DFT results

rev-vdW-DF2 run on reaction Ru(EtCp)2* → Ru(cyclo[C(CHCH3)CHCHCHCH])(EtCp)* + H* on Ru(0001) (remark: this method puts whole depositions too far uphill) finished: reaction energy (each species adsorbed separately) = -2.03 eV
LAK on r2SCAN geometries run on Mg-substituted GaAs (F-43m, Ga-site dopant fraction 6.25%, dopant concentration 1.4×10²¹ cm⁻³), periodic array of neutral dopants, at the undoped r2SCAN lattice, no spin-orbit coupling (remark: the same calculation in HSE06 missed its lab check) finished: calculated change in the band gap (undoped host with as many holes in jellium) = 0.001 eV, rise of the absorption edge (undoped host with as many holes in jellium) = 0.626 eV, optical effective mass (undoped host with as many holes in jellium) = 0.456 m_e, unscreened plasma energy (undoped host with as many holes in jellium) = 2.04 eV
transition-state theory on optB88-vdW//r2SCAN+rVV10 run on a-SiO₂ (4.1 OH/nm²), reaction [C4H9O3P]H* + Hf(NMe2)4 → [C4H9O3P]Hf(NMe2)3* + HNMe2 (Hf(NMe2)4 = tetrakis(dimethylamido)hafnium) at a full inhibitor layer of butylphosphonic acid (bound by BuPO3H2 + OH* → PC4H10O3* + H2O; 3.4 per nm²), 1.45 nm² cell, gas at 10 Pa (remark: not checked against measurements; from a constrained structure, not a true saddle; one patch of a glass that a learned potential made; the slab has a lower form; the top may be a constrained point on the way into the layer; with estimated vibrations) finished: Arrhenius activation energy of the reaction from the adsorbed state (250 °C) = 0.27 eV, log10 of the rate constant of the reaction from the adsorbed state in s⁻¹ (250 °C) = 7.7, log10 of the reaction probability per collision (250 °C) = -2.9
DFT-r2SCAN run on non-crystalline In–Ga–Zn oxide with [In]:[Ga]:[Zn] = 1:3:2, O atom (bonded to 3 Ga; 2.95 Å from the defect) at an O vacancy (charge 0; the missing O was bonded to 1 Ga and 3 Zn; nearest metals Zn at 1.4 Å, Ga at 1.6 Å, Zn at 2.0 Å, Zn at 2.0 Å and Ga at 3.1 Å) (remark: not checked against measurements; a learned potential made the glass; with the core hole its sign may differ) finished: initial-state O 1s binding-energy shift (relative to its element's mean in the defect-free film) = 0.47 eV, initial-state O 1s binding-energy shift (relative to the same atom without the defect) = -0.07 eV
r2SCAN with HSE06 band edges run on GaAs, nickel at an interstitial site (remark: a lower state may be missing; such peaks were too low in GaN) finished: emission peak if radiative (electron capture at charge +1) = 0.91 eV
DFT-r2SCAN run on amorphous In-Ga oxide (In:Ga = 2:1), In atom (bonded to 7 O at 2.17 to 2.42 Å), defect-free, quenched sample 2 (remark: such values missed their lab check, which had only other elements; a learned potential made the glass) finished: quadrupole coupling C_Q of ¹¹⁵In = -184 MHz, field-gradient asymmetry η = 0.75
r2SCAN+rVV10 run on a free-standing (101) film of 4 cation layers cut from tetragonal (P42/nmc) HfO2, indexed on a 3.6 × 3.6 × 5.2 Å cell, bare (remark: not checked against measurements) finished: mean bond length of O bound to 3 cations (at the surface) = 2.22 Å, mean Bader charge of O bound to 3 cations (at the surface) = -1.34 e, mean bond length of O bound to 4 cations (at the surface) = 2.19 Å, mean Bader charge of O bound to 4 cations (at the surface) = -1.33 e
HSE06 on r2SCAN geometries run on AlN (P6₃mc), ordered substitutional alloy with Ga occupying 1/4 of the Al sites, wurtzite structure, neutral Al3GaN4 cell of symmetry P3m1, Ga fills whole (0001) planes, in tension along [0001], other stresses relaxed (remark: not checked against measurements; earlier instabilities weren't tested) finished: ideal tensile strength (estimated at r2SCAN's peak strain) = 40.6 GPa
rev-vdW-DF2 run on the reaction RuH* + H* → Ru* + H2* on Ru/Si-terminated CsCl-type RuSi(110) (remark: this method puts whole depositions too far uphill) finished: reaction energy (each species adsorbed separately) = 0.35 eV
r2SCAN+rVV10 run on bare β-Si₃N₄ (0001) surface, Cl atom (bonded to B, and to Si of the surface; one of 3 alike) of intact adsorbed BCl3, coverage 0.67 per nm² (remark: the surface is metastable, as it has a lower form; at best metastable, as a reacted form is lower) finished: bond length Cl-B = 1.89 Å, bond length Cl-Si (to the surface) = 2.37 Å, height above the adsorbate-free surface's top heavy atom = 1.9 Å
rev-vdW-DF2 with spin-orbit coupling run on AbbA BcA-stacked parallel HfS₂-on-GaS heterobilayer, sites lettered from the bottom, anions in capitals, strained to a common lattice (remark: not checked against measurements) finished: calculated band gap = 0.96 eV
a collision-limit estimate on ωB97M(2)//PBE0-D3(BJ) run on gas-phase reaction Sn(CH2SiMe3)Cl3 → SnCl3 + CH2SiMe3 (remark: not checked against measurements) finished: log10 of an upper bound on the high-pressure rate constant in s⁻¹ (200 °C) = -13.2, log10 of an upper bound on the high-pressure rate constant in s⁻¹ (300 °C) = -7.3, log10 of an upper bound on the high-pressure rate constant in s⁻¹ (400 °C) = -3.2
DFT-HSE06 run on cubic Y₂O₃ (Ia3̄), vacant oxygen site, charge +1, spin 1/2, about C1 symmetry, nucleus: Y with 5 O at 2.16 to 2.29 Å, 3.71 Å from the atom with the most spin (remark: hardly checked against measurements for such a metal; the orbital term is left out, and may be large; the isotropic part lacks core polarization) finished: principal ⁸⁹Y hyperfine value (smallest in size) = -19.0 MHz, principal ⁸⁹Y hyperfine value (middle in size) = -19.2 MHz, principal ⁸⁹Y hyperfine value (largest in size) = -31.6 MHz
r2SCAN with semicore states run on non-crystalline In–Ga–Zn oxide with [In]:[Ga]:[Zn] = 2:2:1, O atom (bonded to 1 In and 2 Ga at 1.80 to 2.25 Å), defect-free, quenched sample 3 (remark: such values missed their lab check; a learned potential made the glass) finished: quadrupole coupling C_Q of ¹⁷O = 4.44 MHz
HSE06-D3(BJ)//r2SCAN+rVV10 run on a-TiO₂ (4.1 OH/nm²), inhibitor layer of butanethiol (bound by BuSH + OH* → C4H9S* + H2O), 1.46 nm² cell (remark: r2SCAN+rVV10 missed its lab check on layers' densities and losses; one patch of a glass that a learned potential made; the full layer is unfavourable at 200 °C and 100 Pa) finished: saturation coverage (until sites run out or further molecules gain over 0.6 eV less than the first) = 2.7 molecules per nm²
ωB97M-V//ωB97X-D3(BJ) run on splitting of a free [TaCl₅]2 molecule into two separate TaCl₅ monomers (remark: not checked against measurements) finished: bond dissociation energy at 0 K = 0.76 eV
r2SCAN+rVV10 run on (110) surface of non-polar orthorhombic (Pbcn) ZrO2, with water at a chemical potential of -1.0 eV from a free molecule's energy at 0 K, lowest termination found (remark: not checked against measurements; the Pbcn crystal isn't quite a minimum) finished: water coverage = 5.1 H2O per nm²
RPBE//rev-vdW-DF2 run on H₂ on the Al-terminated (001) surface of θ-phase CuAl₂ (remark: the same calculation in rev-vdW-DF2 missed its lab check) finished: adsorption energy (negative if bound) = 0.01 eV
transition-state theory on r2SCAN+rVV10 run on La₂Si₂O₇ glass, reaction Si-O + H2O → Si-OH + H-O of one molecule with one Si-O bond, at one 1.61 Å bond picked for a low transition state, with the attacked Si bonded to 4 O, and the leaving O to 1 Si and 2 La at angles of 115° and 144° to the bond (remark: not checked against measurements; a learned potential made the glass; other bonds change too; the search is unsure in glasses with a metal; the highest of 2 saddles; the attacked bond doesn't fully break; no tunnelling or back reaction) finished: log10 of the rate per bond in s⁻¹ (in equilibrium with the gas at 1 bar, 400 °C) = 4.3, log10 of the rate per bond in s⁻¹ (in equilibrium with the gas at 1 bar, 900 °C) = 4.7
r2SCAN-D4//ωB97X-D3(BJ) run on gas-phase dissociative electron attachment e⁻ + CF3C≡CF → C3F3⁻ + F, parent molecule: tetrafluoropropyne (remark: not checked against measurements) finished: thermochemical threshold energy at 0 K = 2.77 eV
DFT-r2SCAN run on InGaZnO₄ in the amorphous phase, H atom (neighbours Zn at 1.59 Å (which has 4 O), In at 2.15 Å (4 O); nearest O at 2.61 and 2.62 Å) at interstitial H (charge -1; as H on metal; nearest metals Zn at 1.6 Å, In at 2.1 Å, Zn at 2.8 Å, In at 3.0 Å and Ga at 3.3 Å) (remark: such values missed their lab check, which had only other elements; a learned potential made the glass; usually not the lowest form at this charge) finished: quadrupole coupling C_Q of ²H = 0.066 MHz, field-gradient asymmetry η = 0.17
transition-state theory on HSE06-D3(BJ)//r2SCAN+rVV10 (no better than guessing on published processes) run on H-terminated Si(100)-(2×1) (one H per dimer atom) vs. a-SiO₂ (4.1 OH/nm²), initial uptake of MoCl5 after the inhibitor butylphosphonic acid (100 Pa; a layer with a one-molecule gap in each cell wherever it stays), precursor at 10 Pa (remark: r2SCAN+rVV10 missed its lab check on sticking probabilities; first steps on ideal surfaces, not a film's selectivity; one patch of a glass that a learned potential made; the slab has a lower form; this approach missed its lab check on selectivity) finished: log10 of the uptake rate on H-terminated Si over that on SiO2 (250 °C) = -1.5, log10 of the uptake rate on H-terminated Si over that on SiO2 (400 °C) = -1.9, log10 of the uptake rate on H-terminated Si over that on SiO2 (550 °C) = -2.1
RPBE//rev-vdW-DF2 run on CCHCHC* dissociation into CHCHC* and C* on Ir(111) finished: activation barrier from the adsorbed reactant = 1.69 eV
r2SCAN+rVV10 run on bare W(110) surface, Si atom (in C5H16NSi2; bonded to N and 2 C, and to 2 W of the surface) of reacted SiMe3(NHSiMe3) (split into C5H16NSi2 (on W) and CH3 (on W)), coverage 0.88 per nm² (remark: other products may be lower) finished: bond length Si-N = 1.82 Å, bond length Si-C = 1.90 Å, shortest bond length Si-W (to the surface) = 2.67 Å, longest bond length Si-W (to the surface) = 3.06 Å, height above the adsorbate-free surface's top heavy atom = 2.3 Å